Compound, Space group, Theory, Remark, Result
Ga2AlP3, I-4m2, DFT (PBE), -, volume 21 Å³/atom
ordered Al0.25In0.75, Pm-3m, r2SCAN meta-GGA, doubtful: it includes the strain energy of another functional's geometry, formation energy 0.1 eV/atom